DFT results

PET-OMat-S (machine-learned potential) gives HgZn2Sn (F-43m) a V/N of 21.8 A^3/atom.

PET-OMat-S (machine-learned potential) predicts that Al2As2Ga2PSb (Ama2, #40) has a V/N of 24.4 A^3/atom.

PET-OMAD-S (machine-learned potential) predicts that HgPbS2 (R-3m, #166) (at 2 GPa) has a V/N of 22.1 A^3/atom.

DFT (PBEsol) gives W3MoO12 (I4mm) (+0.75% biaxial strain in the (100) plane) a V/N of 14.1 A^3/atom.

DFT (PBE) predicts that AlGa4InN6 (Cm, #8) has a V/N of 12.4 A^3/atom.

SevenNet-0 (machine-learned potential) predicts that AgCrSeTe (R3m, #160) has a V/N of 23.6 A^3/atom.

DFT (PBEsol) gives CuIn2Pd3 (P-6m2, #187) (at 12 GPa) a V/N of 14.8 A^3/atom.

SevenNet-0 (machine-learned potential) gives Li6CdCl8 (Fm-3m) a V/N of 18.8 A^3/atom.